According to DFT (r2SCAN), Eu3Au2Zn2As4 (space group P-3m1) (remark: the magnetic order is undecided) has a total magnetic moment per atom of 1.90 μ_B/atom.
At the DFT (r2SCAN) level, BaMgF4 (barium magnesium tetrafluoride) (space group Cmc21, no. 36) shows a total magnetic moment per atom of 0.00 μ_B/atom.
According to DFT (r2SCAN), Li2Ag2O3 (space group P-1) has a total magnetic moment per atom of 0.00 μ_B/atom.
According to DFT (PBE), WCr (space group Pm-3m, no. 221) has a total magnetic moment per atom of 0.00 μ_B/atom.